Calculated properties

formula, case, method, remark, "removal energy (at the easiest site found, with any ligands taken from the surface) [eV]"
"Si(111), each top Si atom capped by one H, after adsorption of 5.2 HCl nm⁻²", "removal of one surface atom as SiCl3(g), 1.15 nm² cell", HSE06//r²SCAN+rVV10, "not checked against measurements; a rebuilt layer, which a real surface needn't reach; an upper bound", 3.01